1. In₂GaAlN₄ in Pm, Si(Ga), 1 out of 4: DFT-PBE computed max. energy gap near EF 0.872 eV, computed highest occupied to lowest unoccupied eigenvalue gap 0.000 eV
2. Sc₂Nb₂AuAg in Cm, (0 1 0) slab, 7.6-Å-thick slab: DFT-PBE work function φ 3.6 eV
3. GeSi₂ in C2/c, (0 0 1) slab, slab thickness 6.5 Å, H-passivated: HSE06@PBE ionization potential 5.0 eV
4. B1 hafnium carbide, (1 1 0) slab, 8.1-Å-thick slab: DFT-PBEsol DOS within ~0.2 eV of EF 0.409 states/eV per atom
5. TaNb₅As₃P₃ in Cm, Si(As) (next to 4 Nb and 2 Ta), with 16.7% silicon: DFT-PBEsol unit cell dimension a 11.88 Å, b 3.384 Å, c lattice constant 10.13 Å, ⟨dNN⟩ (dopant site, 6-fold coordination) 2.586 Å, change in average atomic volume -0.337 %
6. SiGe₃ in P-4m2: SevenNet-l3i5 (machine-learned potential) K0 72 GPa
7. AlGa₂B₃N₃As₃ in P-62m: PBE+D3(BJ) D_calc 4.117 g/cm^3, avg. NN distance rNN 1.885 Å, unit cell dimension a 5.685 Å, c lattice constant 6.712 Å, average nearest-neighbor distance around Ga (CN = 3) 1.915 Å, average nearest-neighbor distance around Al (CN = 3) 1.854 Å
8. NbSeSBr₂ in C2/m: MACE-MPA-0+D3(BJ) (machine-learned potential) E_form -1.0 eV/atom
9. Li3BS3 in Pnma, Si substituting for B, 1 in 4: DFT (r2SCAN) (remark: doubtful) computed max. energy gap near EF 1.741 eV
10. Ni2AuCuSn4 in P2/m, Ga substituting for Ni (next to 2 Cu and 6 Sn), 1 in 8: DFT (r2SCAN) DOS within ~0.4 eV of EF 0.378 states/eV per atom
11. Ga₃AsP₂ in P4mm: GFN1-xTB (tight binding) volume 20 Å³/atom
12. Ge₂SnSiO₈ in Pmmm: hybrid DFT (HSE06) computed band gap Eg 3.4 eV
13. Fe2Co in Fmmm, (100) surface, 7.0 Å film: DFT-PBEsol work function φ 4.0 eV
14. rocksalt niobium carbide, V(Nb)⁰, calculated in a cell of 54 atoms: DFT (r2SCAN) DOS within ~0.4 eV of EF 0.314 states/eV per atom
15. Ga₂SbAs in Pmm2, Bi(As) (site 2 of 2), 1 out of 6: DFT (LDA) (remark: doubtful: it includes the strain energy of another functional's geometry) substitution energy 0.7 eV
16. LiPO₂H₂ in C2/m, two-dimensional (2D) nanosheet, thickness 1 layer: PBE+D3(BJ) conduction band minimum below the vacuum level 0.9 eV